Task: estimate the rev-vdW-DF2 result for InAlB2N4 (space group P-6m2, hexagonal) (on the lattice of GaAlB2N4) (remark: doubtful).
Answer: DOS within ~0.2 eV of EF 0.152 states/eV per atom